Simulation summary

We ran r²SCAN on MnFePt2 (Cmmm) and found that its bare plasma frequency ω_pl is 3.98 eV, its √⟨v_F²⟩ is 4.14 ×10⁵ m/s, its ρ_0 × λ is 14.2 ×10⁻¹⁶ Ω m², its min. plasma freq. is 3.04 eV, its highest plasma frequency ω_p in any direction is 4.85 eV and its resistivity × MFP along the best axis is 9.52 ×10⁻¹⁶ Ω m².

When RuNi₂ScB (P4/mmm) is calculated with r²SCAN, the shortest Ni–B distance is 1.94 Å, the shortest Ru–B distance is 2.04 Å and the shortest Sc–Ru distance is 2.74 Å.

We ran r²SCAN on CuCo₂La (R3m) and found that its main component V_zz of the EFG tensor at La is -14.3 ×10²¹ V/m², its (V_xx − V_yy)/V_zz at the La site is 0.00, its magnitude of e²qQ/h at the La site is 71.4 MHz, its highest zero-field quadrupole resonance frequency of the La nuclei is 15.3 MHz, its main component V_zz of the EFG tensor at Cu is 6.17 ×10²¹ V/m² and its (V_xx − V_yy)/V_zz at the Cu site is 0.00.

We ran r2SCAN+rVV10 on Sn₃Se (Pmm2) and found that its V/N is 27 A^3/atom.

When Ni₅Lu₃O₁₂ (Ia3̄d) is calculated with r2SCAN+U, the main component V_zz of the EFG tensor at Lu is 15.0 ×10²¹ V/m², the (V_xx − V_yy)/V_zz at the Lu site is 0.33, the magnitude of e²qQ/h at the Lu site is 1268 MHz, the highest zero-field quadrupole resonance frequency of the Lu nuclei is 269 MHz, the main component V_zz of the EFG tensor at O is 8.79 ×10²¹ V/m² and the (V_xx − V_yy)/V_zz at the O site is 0.63.

We ran HSE on InBeCl₃ (C2/m) and found that its calculated smallest direct gap is 3.88 eV and its calculated band gap in the presence of spin-orbit coupling is 3.85 eV.

When MgCo4Sn6 (I-42m) is calculated with r²SCAN (remark: metallic, and in good metals electrons carry most of the heat), the K/μ is 1.84, the longitudinal speed of sound is 4.90 km s⁻¹, the shear-wave speed c_s is 2.75 km s⁻¹, the Debye velocity is 3.06 km s⁻¹, the T_Debye is 345 K and the minimal lattice thermal conductivity (k_min) is 0.83 W m⁻¹ K⁻¹.

We ran r²SCAN on Ga₂AuMg₅ (Pbam) and found that its calculated band gap in the presence of spin-orbit coupling is 0.00 eV.

When AgCuCrF6 (C2/c) is calculated with r2SCAN+U, the per-atom electron population of the occupied F(2p) states is 5.7 and the band center ε_2p − E_VBM of occupied F states is -4.67 eV.

When AgCo₄Ti₅ (P4/mmm) is calculated with r²SCAN, the μ_Ag is 0.04 μB.

We ran r²SCAN on ordered BaAg₂Sn₀.₅Ge₁.₅ (P4̄m2) and found that its worst-axis ρ_0λ is 25.0 ×10⁻¹⁶ Ω m².

When SnScCsCl₆ (P312) is calculated with r2SCAN+rVV10 (remark: elastically unstable), the mass density is 2.70 g/cm3.

When CeNa₂SbTe₄ (P2/m) is calculated with r2SCAN+rVV10, the hull distance is 14 meV/atom, the energy of cohesion is 3.46 eV per atom and the mass density is 5.25 g/cm3.

When Au₂Pt₇Sr₃ (R3̄m) is calculated with r²SCAN, the Im ε_inter at ħω = 0.5 eV is 53, the Im ε_inter at ħω = 0.75 eV is 24, the Im ε_inter at ħω = 1 eV is 30, the Im ε_inter at ħω = 1.25 eV is 38, the Im ε_inter at ħω = 1.5 eV is 35 and the Im ε_inter at ħω = 2 eV is 22.

When FeMo₄B₃ (I4/mcm) is calculated with r²SCAN, the maximum sphere-projected spin moment is 2.31 μB and the energy change from the most favourable altermagnetic order to the most favourable competing order is -26 meV per magnetic atom.

We ran r2SCAN+rVV10 on SnSb₁₁ (P3m1) and found that its rigidity modulus is 22.3 GPa, its E is 56.1 GPa, its Poisson's ratio σ is 0.26, its mass density is 6.63 g/cm3, its B is 34.4 GPa and its elastic anisotropy index Aᵁ is 1.3.

When LaSrON (Pbcm) is calculated with r2SCAN+SOC, the valence-band spin splitting is 0.00 meV, the valence-band spin-splitting coefficient α is 0.00 eV Å, the spin splitting of the conduction band is 0.00 meV and the spin-splitting strength α in the conduction band is 0.00 eV Å.

We ran r2SCAN+rVV10 on La₃AsTe₂ (Immm) and found that its DOS at the Fermi level is 0.49 per eV per atom.

We ran r²SCAN on U₂CoC₂H (Immm) and found that its PDOS(E_F) of uranium 6d orbitals per eV per atom of U is 0.26, its PDOS(E_F) of uranium 5f orbitals per eV per atom of U is 1.76, its PDOS(E_F) of cobalt 3d orbitals per eV per atom of Co is 0.38, its PDOS(E_F) of carbon 2p orbitals per eV per atom of C is 0.076 and its PDOS(E_F) of hydrogen 1s orbitals per eV per atom of H is 0.022.

We ran r²SCAN on fcc La and found that its stiffness matrix element C11 is 31.8 GPa, its stiffness matrix element C12 is 18.3 GPa and its stiffness matrix element C44 is 14.8 GPa. As measured, it has a C11 of 34.5 GPa (fcc, single crystal, 298 K, metastable fcc phase), a C12 of 20.4 GPa (fcc, single crystal, 298 K, metastable fcc phase) and a C44 of 18 GPa (fcc, single crystal, 298 K, metastable fcc phase).

We ran r2SCAN+U on veszelyite (Cu₂Zn(PO₄)(OH)₃·2H₂O) and found that its magnetic moment per atom is 0.0 μB per atom.

When AuPbO₂ (P1̄) is calculated with r²SCAN, the ΔE(VB1–VB2) is 0.78 eV.

We ran r2SCAN+rVV10 on Tl₃AsS₃ (R3m) and found that its ΔE(VB1–VB2) is 0.00 eV.

When PaTlLiS₃ (Cmcm) is calculated with r2SCAN shifted to the HSE06 gap, the refractive index n_a at 589 nm is 2.51, the refractive index along the b axis at 589 nm is 2.37 and the refractive index at 589 nm for light polarized along c is 2.42.